Computed values

| formula | symmetry | system | functional | electron affinity [eV] |
|---|---|---|---|---|
| CdSbTl | Pnma | (010) surface, 9.9 Å slab | vdW-DF-C09 | 3.67 |